Computed values

At the DFT (PBEsol) level, Hf substituting for Ti (site 1 of 4) in Ti2SiGe (P21/m) (1 in 16) shows an average DOS within approximately ±0.4 eV of the Fermi level of 0.445 states/eV per atom.

At the GFN1-xTB (tight binding) level, Ge5Si3C4 (Pm) shows an average DOS within approximately ±0.4 eV of the Fermi level of 0.065 states/eV per atom.

At the DFT (PBEsol) level, EuPtAlGa2 (C2) shows an average DOS within approximately ±0.4 eV of the Fermi level of 1.043 states/eV per atom, a near-E_F spin polarization of 61.04 %, a highest spin moment of any atom of 6.651 μB and an alloy formation enthalpy from the I4mm parent compounds EuPtGa3 and EuPtAl3 of -34.00 meV/atom.

According to r2SCAN+rVV10, a neutral Ir vacancy defect in MgIrAl2 (Fm-3m) (32-atom cell) (remark: doubtful) has an average DOS within approximately ±0.4 eV of the Fermi level of 0.235 states/eV per atom.

At the DFT-LDA level, Si substituting for C (site 1 of 2) in HfTa2C3 (Immm) (under -1.5% of biaxial strain in the (001) plane ({110} on the underlying cubic axes), 1 in 15) shows an average DOS within approximately ±0.4 eV of the Fermi level of 0.277 states/eV per atom.

At the DFT (PBEsol) level, Mn substituting for Ru in RuRhAl2 (P4/mmm) (12.5% Mn) shows an average DOS within approximately ±0.4 eV of the Fermi level of 0.337 states/eV per atom, a near-E_F spin polarization of -8.00 %, a total spin magnetic moment of the cell of 3.364 μB and a highest spin moment of any atom of 2.826 μB.

According to DFT-LDA, WAu (Pm-3m) has an average DOS within approximately ±0.4 eV of the Fermi level of 1.154 states/eV per atom.

At the DFT (PBEsol) level, As substituting for Si (site 2 of 2) in hR6-CaSi2 (1 in 16) shows an average DOS within approximately ±0.4 eV of the Fermi level of 0.267 states/eV per atom.